Computed values

gaseous SnFI3, name: fluorotriiodotin; binary-encounter-Bethe (BEB) theory on G0W0 levels//ωB97X-D3(BJ) (remark: not checked against measurements); electron-impact ionization rate coefficient (Maxwellian electrons, kT = 2 eV): 8.1e-16 m³/s; electron-impact ionization rate coefficient (Maxwellian electrons, kT = 3 eV): 6.3e-15 m³/s; electron-impact ionization rate coefficient (Maxwellian electrons, kT = 5 eV): 3.7e-14 m³/s; electron-impact ionization rate coefficient (Maxwellian electrons, kT = 10 eV): 1.7e-13 m³/s
amorphous Ga-Zn-O with Ga:Zn = 5:1, Ga atom (neighbours O at 1.77, 1.85, 1.89 and 1.94 Å; nearest metal Ga at 2.79 Å; 2.57 Å from the defect) at an O vacancy (charge +2; the missing O was bonded to 3 Ga; nearest metals Ga at 1.6 Å, Ga at 2.2 Å, Ga at 2.6 Å, Ga at 3.3 Å and Ga at 3.4 Å); LAK ΔSCF on r2SCAN geometries (remark: not checked against measurements; a learned potential made the glass; includes a lasting rearrangement of the glass; without the cell's charged background, about 0.2 eV higher per unit of positive charge); core-level Ga 2p binding-energy shift (relative to its element's mean in the defect-free film): 0.36 eV
carborundum [No. 186], As_Si at a 90° Si-core Shockley partial on the (0001) basal plane, 4H polytype, Burgers vector 1/3⟨1-100⟩, line along ⟨11-20⟩, glide plane (0001), core structure: glide set, with the double-period reconstruction, one defect per 12.3 Å of line; HSE06 on r2SCAN geometries (remark: the same calculation in r2SCAN missed its lab check in Si); binding energy to the dislocation (positive if they attract, charge +1): 0.89 eV
gas-phase protolysis Rh(CH2CHCHCH2)Cp + CH$_3$CH$_2$OH → Rh(CH$_2$CHCHCH$_2$)(CH$_3$CH$_2$O) + CpH; ωB97M-V//ωB97X-D3(BJ); Eckart tunneling factor at the highest transition state (100 °C): 1; Eckart tunneling factor at the highest transition state (200 °C): 1; Eckart tunneling factor at the highest transition state (300 °C): 1; Eckart tunneling factor at the highest transition state (400 °C): 1
anatase TiO2 with 3 B for Ti and 1 interstitial B in 16 formula units, lowest arrangement found, stress-free, space group P1; DFT (PBEsol) (remark: not checked against measurements); lowest zone-center optical phonon (49-atom cell, no LO-TO splitting): 87 cm-1; highest zone-center optical phonon (49-atom cell, no LO-TO splitting): 1388 cm-1
silicon dangling bond back-bonded to three carbon atoms near the interface of SiO$_2$ on the polar basal faces of 4H-SiC (model #3), 0.6 Å into the 4H-SiC from interface 1, the Si face, (0001), of 4H-SiC against SiO2, total charge 0, reaction: Si• + H2O → Si-OH + H; RPBE (remark: one path at one site in one model; the released atom ends up bonded, not free; the top is that of the reactants' approach, before the bond breaks; not checked against measurements); energy of the transition state relative to the neutral dangling bond alone and H2O in the gas: 0.31 eV
H_i in a-Sn-Zn-O (Sn:Zn = 1:1), averaged over sites; DD-PBE0 (remark: a learned potential made the glass; not checked against measurements; in r2SCAN it would probably ionise first at some sites); lowest single-hop barrier (charge -1, H moves among the metals): 0.97 eV
amorphous indium gallium zinc oxide with an atomic ratio of In:Ga:Zn = 1:2:1, O atom (bonded to 3 In and 1 Ga; 3.86 Å from the defect) at interstitial H (charge +1; as a hydroxyl; nearest metals Zn at 2.4 Å, Ga at 2.5 Å, In at 2.7 Å, Zn at 2.8 Å and Zn at 2.9 Å); r2SCAN meta-GGA (remark: such values missed their lab check; a learned potential made the glass); quadrupole coupling C_Q of ¹⁷O: 2.69 MHz; field-gradient asymmetry η: 0.07
wurtzite zinc(II) oxide [No. 186], N at the O position, charge state +1, 2 unpaired electrons, free-carrier scattering neglected, defect concentration 1 × 10²⁰ cm⁻³; PBEsol (partly with r2SCAN force constants) + T-matrix and Boltzmann transport (remark: the same calculation in r2SCAN missed its lab check on dopants that give free carriers; the defect's scattering is probably a little low; leaves out scattering by the defect's spin or reorientation; from a small supercell, whose images affect the defect strongly; the longest shear waves are probably too slow; sensitive to a small gap between the defect's levels); mean phonon-defect scattering rate from the force-constant change alone (0.5 THz): 0.11 ns⁻¹; mean phonon-defect scattering rate from the force-constant change alone (1 THz): 1.4 ns⁻¹
β-Ga2O3 [C2/m], Hg on Ga's site, charge +1, spin 1, on the Ga site with 6 O at a mean 2.00 Å, about Cs symmetry, nucleus: O with 2 Ga at 1.86 to 1.97 Å and 1 Hg at 2.15 Å, 2.15 Å from the atom with the most spin, mean of 2 alike; HSE06 hybrid DFT; isotropic ¹⁷O hyperfine coupling a: -23.0 MHz; axial ¹⁷O hyperfine coupling b (A∥ = a + 2b): -27.7 MHz; quadrupole coupling eQVzz/h of ¹⁷O: 7.72 MHz; field-gradient asymmetry η: 0.88; net spin on the atom (in its Voronoi cell): 0.328 electrons; net s spin on the atom (in its PAW sphere): 0.008 electrons
the reaction CH3CNC(CH2)CH2* → CH2C(CH2)NCCH2* + H* on Co/Si-terminated CoSi2(110); RPBE//rev-vdW-DF2 (remark: the surface itself rearranges); activation barrier from the adsorbed reactant: 0.80 eV
InAl$_3$P$_4$ [No. 215], Sr at the Al position, atomically ordered alloy; r2SCAN with HSE06 band edges (remark: this method missed its lab check); highest stable charge: 0.00 e; lowest stable charge: -1 e